Computed values

## reaction [Sn(C2O4)(OH)2(H2O)2](aq) ⇌ [Sn(C2O4)(OH)3(H2O)]⁻(aq) + H⁺(aq), ligand, in any protonation state: oxalate
ωB97M-V/SMD//B3LYP-D4 with 12 explicit outer waters plus a DLPNO-CCSD(T) correction found without them results
remark: the same calculation in ωB97M-V/SMD missed its lab check; the method's mean absolute error on like measurements is 1.9 log units
pKa at 25 °C: 1.5

## cubic HfN in Fm-3m, No. 225, point defect In_N
DFT-r2SCAN results
Bader charge of In: -1.51 e
magnetic moment of In: 0 μB
relaxation volume: 21.5 Å³
shortest In-Hf distance: 2.51 Å

## Li/Sc co-doped rocksalt ZnO with 4.17% Li and 4.17% Sc on the cation sites, stress-free, one quasi-random Zn44Li2Sc2O48 cell
r²SCAN+rVV10 results
mean Bader charge of Zn: 1.33 e
mean Bader charge of Sc: 2.07 e
mean Bader charge of Li: 0.90 e
mean Bader charge of O: -1.35 e

## diamond cubic Si, (Pt_Si–Te_Si) defect complex, charge +1, spin 1/2, about Cs symmetry, nucleus: Te with 3 Si at 2.57 Å and 1 Pt at 2.59 Å, part of the defect, 2.59 Å from the atom with the most spin
DFT-HSE06 results
net spin on the atom (in its Voronoi cell): 0.013 electrons
net s spin on the atom (in its PAW sphere): -0.002 electrons
net p spin on the atom (in its PAW sphere): -0.011 electrons
net d spin on the atom (in its PAW sphere): 0.010 electrons